Calculations on Al1 B1 O4 Zn1 in I-4 (at a pressure of 4 GPa) with DFT-r2SCAN yield a cell length a of 4.468 Å, a lattice parameter c of 6.917 Å, a crystal density of 4.020 g/cm³, a mean nearest-neighbor separation of 1.581 Å, a shortest B–neighbor distance in the first coordination shell of 1.468 Å and a largest B–ligand distance in the first coordination shell of 1.468 Å. With DFT-HSE06, we obtain for Bi1 Na2 O6 Ta1 in R3 (-1.6% equibiaxial strain in (0001)) a calculated lowest direct band-gap energy E_dir of 3.214 eV. With DFT-HSE06, we obtain for Al2 Ni4 Y1 Zr1 in P-6m2 a calculated energy band gap of 0.00 eV. With DFT-HSE06, we obtain for ordered Mg0.25Cd0.75Te in P3m1 (uniaxially strained by -1% along [1-100]) a mean atomic volume of 34.8 Å³ per atom.